At the ωB97X-D3(BJ) level, gaseous IrCp(CO)(thf)⁺ (doublet, cation of: carbonyl(cyclopentadienyl)(tetrahydrofuran)iridium) shows a center-to-ligand d_min(Ir–C) of 1.895 Å, a longest center-to-ligand Ir–C distance of 2.251 Å, a distance from central Ir to ligand O of 2.081 Å, a ∠(C–Ir–Cp_cent) of 130 °, an angle C-Ir-O of 94 ° and a ∠(Cp_cent–Ir–O) of 136 °.